Simulation summary

[transition-state theory on r²SCAN+rVV10] amorphous SiOCN (hydrogen content 11 at.%, cell composition Si40O40N18C10H14), one HF molecule, at the limiting aperture of a single model cell, centered 2.74 Å from the closest atom of the undeformed glass, with a nearest contact of 2.33 Å from diffusant H to network O (remark: not checked against measurements; the glass is a bond-switching model; for the intact gas, which may also react with the glass; uncertain by an order of magnitude or more; a real film may be far more permeable): log10 of the permeability in mol/(m s Pa) (that cell's, dilute gas, 200 °C) = -10.5, log10 of the permeability in mol/(m s Pa) (that cell's, dilute gas, 400 °C) = -11.3
[DFT-r2SCAN] amorphous In-Ga-Zn-O (In:Ga:Zn = 2:2:1), O atom (bonded to 2 Ga and 1 Zn; 2.23 Å from the defect) at interstitial H (charge -1; as H on metal; nearest metals Zn at 1.8 Å, In at 1.8 Å, Ga at 2.5 Å, Ga at 3.1 Å and In at 3.2 Å) (remark: not checked against measurements; a learned potential made the glass; usually not the lowest form at this charge; without the cell's charged background, about 0.2 eV higher per unit of positive charge; with the core hole its sign may differ): initial-state O 1s binding-energy shift (relative to its element's mean in the defect-free film) = -0.18 eV, initial-state O 1s binding-energy shift (relative to the same atom without the defect) = -0.75 eV
[a mean-field microkinetic model on r²SCAN+rVV10//rev-vdW-DF2 (worse than guessing on published processes)] thermal ALD of RuAl on Al-terminated RuAl(100) from Ru(acac)2(CO)2, then Al(C2H5)3, doses: 10 Pa for 2 s then 100 Pa for 10 s, with 5 s purges, acac: acetylacetonate (remark: this model missed its lab check; the model has no sink for the precursor's carbon, so any that stays limits growth; no growth of RuAl, with solid Al2O3 favoured; that may be false, as this functional puts deposition too far uphill; the co-reactant alone keeps depositing its own metal; not yet steady): net Al growth per cycle (400 °C) = 0.098 atoms/nm², net Ru growth per cycle (400 °C) = 0.00 atoms/nm²
[rev-vdW-DF2] process Al(Me-amd)(CH3)2_ad → Al(Me-amd)(CH3)_ad + CH3_ad on the Al/Sc-terminated Al3Sc(111) slab, Me-amd: N,N'-dimethylacetamidinate: Al-C distance in the transition state (breaking bond) = 2.17 Å, magnitude of the transition state's imaginary frequency (rigid slab) = 91 cm-1, net Bader charge on the adsorbate in the transition state = -0.39 e, zero-point correction to the forward barrier = -0.07 eV
[optB88-vdW//rev-vdW-DF2] the reaction Ni(CH2CHCH2)2(g) + 2 SiH4(g) → NiSi2(s) + 2 CH3CHCH2(g) + 3 H2(g) (remark: this method missed its lab check, putting depositions too far uphill): electronic reaction energy = -2.78 eV, reaction free energy with each gas at 1 bar (200 °C) = -3.89 eV, reaction free energy with each gas at 1 bar (300 °C) = -4.13 eV, reaction free energy with each gas at 1 bar (400 °C) = -4.38 eV
[DFT-r2SCAN] amorphous In-Ga-Zn-O (In:Ga:Zn = 4:1:1), O atom (bonded to 4 In; 2.80 Å from the defect) at interstitial H (charge -1; as a hydroxyl; nearest metals Ga at 2.4 Å, In at 2.6 Å, In at 2.7 Å, In at 2.8 Å and In at 3.2 Å) (remark: not checked against measurements; a learned potential made the glass; metals trap two of the electrons, and in HSE06 such forms are almost never as stable as charge +1; includes a lasting rearrangement of the glass; without the cell's charged background, about 0.2 eV higher per unit of positive charge; with the core hole its sign may differ): initial-state O 1s binding-energy shift (relative to its element's mean in the defect-free film) = -0.31 eV, initial-state O 1s binding-energy shift (relative to the same atom without the defect) = -0.23 eV
[DD-r²SCAN] indium gallium zinc oxide (P2/m), Ga-O pair (Ga_Zn–O_i), ordered cations, ground-state configuration in each charge state (remark: the pair may not be bound; not checked against measurements): relaxation volume (charge +1, Fermi level at the valence band top) = 12.4 Å³, relaxation volume (charge +1, Fermi level at the conduction band bottom) = 16.1 Å³, slope of the formation energy with tensile biaxial strain in the (001) plane (charge +1, Fermi level at the valence band top) = -12 meV/%, slope of the formation energy with tensile strain under uniaxial stress along [100] (charge +1, Fermi level at the valence band top) = 12 meV/%
[LAK on r²SCAN geometries] amorphous In-Ga-Zn-O (In:Ga:Zn = 1:3:6), Ga atom (neighbours O at 1.82, 1.83, 1.84 and 1.86 Å; nearest metal Zn at 2.91 Å; 2.6 Å from the defect) at interstitial H (charge 0; as H on metal; nearest metals Zn at 1.7 Å, In at 2.3 Å, Zn at 2.5 Å, Ga at 2.6 Å and Ga at 3.2 Å) (remark: a learned potential made the glass; the structure isn't a minimum in HSE06; the isotropic part lacks core polarization; this form is never the stable one in HSE06): isotropic ⁶⁹Ga hyperfine coupling = -23.1 MHz, principal ⁶⁹Ga hyperfine value (smallest in size) = -22.4 MHz, principal ⁶⁹Ga hyperfine value (middle in size) = -23.1 MHz, principal ⁶⁹Ga hyperfine value (largest in size) = -23.8 MHz
[r²SCAN+rVV10] freestanding (010)-oriented monoclinic HfO2 (P21/c) thin film with a thickness of 6 cation layers, 1 O per face in a 26 Å² surface unit cell, each replaced with 2 F (remark: not checked against measurements): mean bond length of F bound to 2 cations (at the surface) = 2.11 Å, mean Bader charge of F bound to 2 cations (at the surface) = -0.74 e, mean bond length of O bound to 2 cations (at the surface) = 1.97 Å, mean Bader charge of O bound to 2 cations (at the surface) = -1.19 e, mean bond length of O bound to 3 cations (at the surface) = 2.14 Å, mean Bader charge of O bound to 3 cations (at the surface) = -1.32 e
[DFT-HSE06] hafnon (hafnium(IV) silicate), vacancy on the Si sublattice (V_Si), charge -2, spin 1, about C2 symmetry, nucleus: Hf with 8 O at 1.98 to 2.42 Å, 2.13 Å from the atom with the most spin, mean of 2 alike (remark: this charge is never the stable one; the isotropic part lacks core polarization): principal ¹⁷⁷Hf hyperfine value (smallest in size) = -0.64 MHz, principal ¹⁷⁷Hf hyperfine value (middle in size) = -1.00 MHz, principal ¹⁷⁷Hf hyperfine value (largest in size) = 1.44 MHz
[r²SCAN+rVV10] clean Si(001)-2×1, with one Sn atom in the nearest like top site that isn't bonded to the site, reaction Si2H6(g) → Si2H5* + H* (dissociative adsorption) at the two atoms of one dimer (bare Si and bare Si), 2.36 nm² cell (remark: this method missed its lab check on barriers): activation barrier (from the adsorbed state) = 0.22 eV, transition-state energy (relative to the separated reactants) = -0.41 eV, reverse barrier = 2.07 eV, overall barrier (largest rise from any state to a later one) = 0.22 eV
[DFT-r2SCAN] wz-AlN with a cation-site Yb concentration of 4.17%, fully relaxed Al46Yb2N48 supercell, one special quasi-random structure (remark: not checked against measurements): lattice constant a = 3.134 Å, lattice constant c = 5.005 Å
[PBE0-D3(BJ)//ωB97X-D3(BJ)] gaseous MoCp(OMe), name: (cyclopentadienyl)(methoxo)molybdenum (remark: not checked against measurements): vertical ionization energy = 6.05 eV, adiabatic ionization energy = 5.88 eV, vertical electron affinity = 0.24 eV, adiabatic electron affinity = 0.30 eV, anion vertical detachment energy = 0.28 eV
[DFT-r2SCAN] amorphous In-Zn oxide (In:Zn = 1:1), In atom (bonded to 6 O; 2.61 Å from the defect) at interstitial H (charge +1; as a hydroxyl; nearest metals Zn at 2.5 Å, In at 2.6 Å, In at 2.6 Å, Zn at 2.6 Å and Zn at 2.9 Å) (remark: not checked against measurements; a learned potential made the glass; includes a lasting rearrangement of the glass; without the cell's charged background, about 0.2 eV higher per unit of positive charge; with the core hole its sign may differ): initial-state In 1s binding-energy shift (relative to its element's mean in the defect-free film) = 0.23 eV, initial-state In 1s binding-energy shift (relative to the same atom without the defect) = 0.10 eV
[detailed balance with unit sticking on rev-vdW-DF2] cyclo[CH2CH2CH2CH2CHCH] adsorbed on Si/Ti-terminated C54-TiSi2(131) (axes a < b < c) (remark: this method missed its lab check on binding energies): log10 of the desorption rate constant in s⁻¹ (200 °C) = 6.1, log10 of the desorption rate constant in s⁻¹ (300 °C) = 8.2, log10 of the desorption rate constant in s⁻¹ (400 °C) = 9.6
[PBEsol ΔSCF on r²SCAN+rVV10 geometries] amorphous Si3N4 surface with 4.3 NH2 and 4.3 NH groups per nm², surface N atom (bonded to H and Si, and to C of the adsorbate; 0.3 Å below the adsorbate-free surface's top heavy atom) beside reacted W(CO)6 (inserted into a surface Si-N bond), surface concentration Γ = 0.86 nm⁻² (remark: its lab check passed, but had no case like this; one small patch, and a learned potential made the glass; the surface is metastable, as it has a lower form; other products may be lower): core-level N 1s binding energy (from the vacuum level of the adsorbate-free surface, calibrated to one measured line) = 402.84 eV, core-level N 1s binding-energy shift (relative to the substrate's own line) = 1.67 eV
[DFT (LDA)] perovskite SrTiO3 with 1 substitutional Mg_Ti and 1 V_O in 4 formula units, most stable configuration found, stress-free, Pm symmetry, pseudocubic setting (a ≤ b ≤ c) (remark: the same calculation in PBEsol on the r2SCAN+rVV10 structure missed its lab check): optical permittivity along a = 5.14, optical permittivity along b = 5.11, optical permittivity along c = 5.02
[ωB97M-V/SMD//B3LYP-D4] aqueous-phase Ge-O bond scission by H3PO4 in the SiGe oxide model cluster Ge(OH)2F-OSiH3, plus 3 explicit H2O, etchant conc. 1 M, proceeding associatively (remark: this method missed its lab check): Gibbs energy of the reactant complex relative to the separated reactants (25 °C) = 17.3 kJ/mol, Gibbs energy of the first transition state relative to the separated reactants (Ge-O forms, 25 °C) = 23.5 kJ/mol, Gibbs energy of the first intermediate relative to the separated reactants (adduct, 25 °C) = 0.9 kJ/mol, Gibbs energy of the second transition state relative to the separated reactants (H transfer, 25 °C) = 18.9 kJ/mol, Gibbs energy of the second intermediate relative to the separated reactants (adduct, 25 °C) = 18.2 kJ/mol, Gibbs energy of the third transition state relative to the separated reactants (Ge-O breaks, 25 °C) = 49.5 kJ/mol
[HSE06 on r²SCAN geometries] 4H-SiC (P63mc) with In on 2.08% of the C sites (1.0×10²¹ cm⁻³), periodic array of neutral dopants, site beside 4 Si (hexagonal), at the undoped r2SCAN lattice, site symmetry 3m, no spin-orbit coupling (remark: not checked against measurements): calculated band gap of the undoped host = 3.136 eV
[DFT-r2SCAN] fluorine solute at the Σ9 (114)[1-10] coincidence-site-lattice symmetric tilt boundary in bcc molybdenum, one impurity atom per 0.84 nm² (remark: only its sign was checked against measurements): Rice-Wang change in the work of separation per solute atom (negative if embrittling) (solute at its most stable site on either fracture surface) = -3.02 eV, change in the work of separation per area (solute at its most stable site on either fracture surface) = -0.57 J/m²
[r²SCAN ΔSCF on HSE06 geometries] orthorhombic Hf0.5Zr0.5O2(100) film on an amorphous SiO2 substrate, O atom (bonded to 1 Si at 1.61 Å and 1 Zr at 2.06 Å with an angle of 122°; 2.5 Å from the defect's centre; 0.5 Å into the amorphous SiO2 from the interface) at an O vacancy (charge -2; 1.8 Å into the orthorhombic Hf0.5Zr0.5O2 from the interface) in a stack (remark: atoms' shifts narrowly missed their lab check; one small model of the interface; the alloy is an ordered stand-in): core-level O 1s binding-energy shift (relative to the same atom without the defect) = -0.46 eV
[HSE06 on r²SCAN+rVV10 geometries] Hf0.5Zr0.5O2 (Pbcn, SG 60) with bismuth at 12.5% of cation sites, charge neutrality being kept by oxygen vacancies at 3.12% of oxygen sites, fully relaxed Hf14Zr14Bi4O62 supercell, one special quasi-random structure (remark: not checked against measurements): calculated band gap (counting any defect levels) = 3.9 eV
[DFT-HSE06] lead zirconate titanate 50/50 (R3m), Mo-on-Zr substitution (Mo_Zr) (remark: less sure for a partly filled d or f shell; a charge may not be stable; the host's gap is unsure): transition level above valence band (+1/0) = 2.53 eV, transition level below conduction band (+1/0) = 1.39 eV, transition level above valence band (0/-1) = 2.58 eV, transition level below conduction band (0/-1) = 1.35 eV
[optB88-vdW//rev-vdW-DF2] the reaction Mo((CH3)3CN)2(N(CH3)2)2(NH)* + H* → Mo((CH3)3CN)2(N(CH3)2)(NH)* + HN(CH3)2* on Mo/N-terminated β-Mo2N(001) (remark: this method puts whole depositions too far uphill; the program warned about an electronic state): reaction energy (each species adsorbed separately) = -1.51 eV